DFT results

r2SCAN meta-GGA run on SrZn, (001) film, about 12 Å thick, with Hg for the outermost Zn finished: work function φ = 2.8 eV
HSE06 hybrid DFT run on Pt (space group P63/mmc, hexagonal), (10-10)-oriented surface, 9.5 Å film finished: work function φ = 5.6 eV [observed: Pt (fcc, Fm-3m): work function 5.65 eV (298 K)]
DFT-LDA run on In6MgCa2, (10-10)-oriented film, about 11 Å thick (on the ordered crystal's own axes), with Tl for the outermost In finished: work function φ = 3.7 eV
DFT (PBEsol) run on Mo5Ta3 (space group I4/mmm, tetragonal), (100)-oriented surface, 11.2 Å film finished: work function φ = 4.6 eV
GAM run on W4Ni9 (space group R-3m), (10-11) surface, 11.8 Å film finished: work function φ = 4.5 eV
DFT-LDA run on Ca4S3 (space group R-3m, rhombohedral), (10-11)-oriented surface, 3.4 Å film finished: work function φ = 2.8 eV
DFT (PBEsol) run on NiHfSi3 (space group Cmmm, orthorhombic), (100)-oriented surface, 7.7 Å film finished: work function φ = 4.6 eV
r2SCAN meta-GGA run on Ga2InPtLa (space group P4/nmm, tetragonal), (100)-oriented surface, 6.6 Å film finished: work function φ = 4.0 eV
SCAN+rVV10 run on ordered In0.25Ga0.75Se, Si_Ga (site 1 of 3) in a sheet, 16.7% Si (remark: doubtful) finished: work function φ = 4.0 eV
TM run on PtB (space group I4/mmm, tetragonal), (100)-oriented surface, 5.7 Å film finished: work function φ = 4.9 eV
DFT (PBEsol) run on In2Te (space group C2/m), (001) surface, 12.4 Å film (remark: doubtful) finished: work function φ = 4.3 eV
HSE06 hybrid DFT run on Ni2W, (110)-oriented film, about 11 Å thick ({111} on the underlying cubic axes), with Fe for the outermost Ni (remark: doubtful) finished: work function φ = 5.3 eV
r2SCAN+SOC run on InAg4Au (space group C2/m, monoclinic), (100)-oriented surface, 4.3 Å film (remark: doubtful: the k-mesh, or the interpolation on it, may be too coarse) finished: work function φ = 4.1 eV
r2SCAN meta-GGA run on CuNi2 (space group I41/amd, tetragonal), (001)-oriented surface, 10.5 Å film finished: work function φ = 4.8 eV
r2SCAN meta-GGA run on InFe2Nb (space group Fm-3m, cubic), (110)-oriented surface, 8.6 Å film finished: work function φ = 4.5 eV
r2SCAN meta-GGA run on Ta5Nb6Pd (space group Immm), (001) surface, 13.7 Å film finished: work function φ = 4.6 eV
r2SCAN meta-GGA run on L12 Rh3Ta (space group Pm-3m, cubic), (111)-oriented surface, 13.3 Å film finished: work function φ = 5.0 eV
DFT (PBEsol) run on Ga2CuHf2 (space group P4/mbm, tetragonal), (100)-oriented surface, 6.3 Å film finished: work function φ = 3.9 eV
HSE06 hybrid DFT run on Sc2AsTe (space group R-3m, rhombohedral), (11-20)-oriented surface, 13.8 Å film finished: work function φ = 3.4 eV
DFT-LDA run on Sb6STe8, V_Sb^0 (site 3 of 3) in a sheet, 30-atom cell (remark: doubtful) finished: work function φ = 5.4 eV
r2SCAN meta-GGA run on Cu5Ru (space group C2/m, monoclinic), (100)-oriented surface, 15.4 Å film finished: work function φ = 4.7 eV
HSE12 run on NbZr3C2N2 (space group R-3m, rhombohedral), (11-20)-oriented surface, 8.1 Å film finished: work function φ = 2.8 eV
DFT-LDA run on RhHfSi (space group Pnma, orthorhombic), (001)-oriented surface, 11.1 Å film finished: work function φ = 3.7 eV
MS1 run on GaOsNbMg (space group F-43m, cubic), (110)-oriented surface, 11.0 Å film finished: work function φ = 4.2 eV